DFT results

FrGdZnS₃ (space group Cmcm); r2SCAN+rVV10; hole mass (along a): 0.50 m_e; hole mass (along c): 3.9 m_e; hole mass (along b): 7.4 m_e
LaPdAg₂ (space group Cmcm); r²SCAN; states at the Fermi level per eV per atom of its element (La 5d): 0.71; states at the Fermi level per eV per atom of its element (La 4f): 0.081; states at the Fermi level per eV per atom of its element (Pd 4d): 0.13; states at the Fermi level per eV per atom of its element (Ag 4d): 0.035
P4O6 (space group P21/m); r2SCAN+rVV10 (remark: elastically unstable); elastic constant (C44): 9.8 GPa; elastic constant (C55): 8.4 GPa; elastic constant (C66): 5.3 GPa; elastic constant (C15): 0.8 GPa; elastic constant (C25): 3.5 GPa; elastic constant (C35): -4.6 GPa
RbCaCdBr₅ (space group C2/c); HSE; computed least direct gap: 4.59 eV; computed band gap with spin-orbit coupling: 4.47 eV; computed least direct gap with spin-orbit coupling: 4.47 eV
Li4Sr3Sb4 (space group Immm); r2SCAN+rVV10; reflectance (450 nm): 39 %; reflectance (550 nm): 33 %; reflectance (633 nm): 31 %; reflectance (650 nm): 31 %
SrAuZnSn₂ (space group I4̄m2); r²SCAN; reflectance (450 nm): 59 %; reflectance (550 nm): 58 %; reflectance (633 nm): 51 %; reflectance (650 nm): 50 %
La4Ru2Cu (space group Cm); r²SCAN; electrons per atom (filled shells, Cu 3d): 9.7; band centre from the Fermi level (filled shells, Cu 3d): -3.18 eV
K₃Bi₃TiS₈ (space group R3̄m); r2SCAN+rVV10; electron effective mass: 1.20 electron masses
LaY2ZrN4 (space group P2/m); r²SCAN; colour CIELAB (L*): 49; colour CIELAB (a*): -6; colour CIELAB (b*): -10; colour CIELAB (C*): 11
Sc₂Ti₃Ga₄ (space group P2₁/c); r²SCAN; states at the Fermi level: 0.68 per eV per atom
Zr2Mn (space group C2/m); r²SCAN; electrons per atom (filled shells, Zr 4d): 3.2; band centre from the Fermi level (filled shells, Zr 4d): -1.59 eV; electrons per atom (filled shells, Mn 3d): 5.6; band centre from the Fermi level (filled shells, Mn 3d): -2.94 eV
ordered Mg₀.₇₅Cd₀.₂₅Cl₂ (space group R3̄m); r2SCAN+rVV10; electron density of states mass: 0.49 m_e; effective density of conduction states at 300 K: 8.7e+18 per cm³; distance to the next conduction band: 1.50 eV; hole mass: 2.5 m_e; hole density of states mass: 7.9 m_e; effective density of valence states at 300 K: 5.6e+20 per cm³